{"compound": "SrIrNiZn", "space_group": "R3m", "method": "SevenNet-0 (machine-learned potential)", "bulk elastic modulus [GPa]": 79}
{"compound": "BaSrY2O5", "space_group": "Cm", "method": "HLE17", "remark": "doubtful", "hole effective mass (harmonic mean over directions) [m₀]": 1.719}
{"compound": "Ir2Rh (0001) surface", "space_group": "P-3m1", "system": "slab thickness = 13.2 Å", "method": "DFT (r2SCAN)", "average DOS within approximately ±0.2 eV of the Fermi level [states/eV per atom]": 1.214}
{"compound": "Ta3WO6", "space_group": "R3", "system": "Mo incorporated on the Ta sublattice (site 3 of 3), 1 out of 12", "method": "mBEEF", "remark": "doubtful: the cells may differ in a second way, such as a distortion that only some of them made, so their differences needn't come from the stated change", "average DOS within approximately ±0.4 eV of the Fermi level [states/eV per atom]": 0.327}
{"compound": "Ir2Pt", "system": "(010) film, approximately 12 Å thick, with Co on the outermost Ir sites", "method": "DFT-PBEsol", "magnetic moment [μB/atom]": 0.35}
{"compound": "monoclinic As2Te3", "method": "GW (G₀W₀@r2SCAN)", "calculated widest gap in the density of states around EF [eV]": 0.790, "calculated gap between the highest occupied and lowest unoccupied levels [eV]": 0.790, "observed": "band gap 1.0 eV (298 K)"}
{"compound": "AuCoS2", "space_group": "P2/c", "system": "Ag incorporated on the Au sublattice, 1 out of 8", "method": "HISS+SOC", "calculated widest gap in the density of states around EF [eV]": 1.039, "calculated gap between the highest occupied and lowest unoccupied levels [eV]": 1.039}
{"compound": "MgPt5P", "space_group": "P4/mmm", "system": "Pb substituting for Mg, 1 in 4", "method": "hybrid DFT (HSE06)", "average DOS within approximately ±0.4 eV of the Fermi level [states/eV per atom]": 0.213}